| crystal | space group | system | method | remark | result |
|---|---|---|---|---|---|
| boron nitride | P-6m2 | two-dimensional structure, 2 layers | LDA | - | cleavage energy 0.16 J/m² |
| TaWN2 (tantalum tungsten nitride) | Cm | (010) surface, 4.5 Å film | r2SCAN | doubtful: it includes the strain energy of another functional's geometry | surface energy 1.44 J/m² |
| B1 scandium nitride(110) | - | 11.1 Å film | LDA | - | density of states within about 0.2 eV of the Fermi level 0.076 states/eV per atom |
| tantalum pentoxide(010) | Pmmn | 19.5 Å film | MACE-MPA-0 (machine-learned potential) | doubtful | surface energy 0.69 J/m² |